DFT results

| Formula | Symmetry | Case | Method | DOS within ~0.2 eV of E$_{F}$ [states/eV per atom] |
|---|---|---|---|---|
| AuAl (1 0 0) | No. 140 | 13.1 Å film | r2SCAN | 0.254 |
| Ag2SbTe2Se | Cmc21 | (110) surface, 12.4 Å film | PBEsol | 0.463 |
| MoCoNi$_{2}$Si$_{5}$ | No. 44 | - | LDA | 0.545 |
| Hf$_{4}$MoGe$_{3}$ (1 0 1) | No. 140 | 7.0 Å film | PBEsol | 0.768 |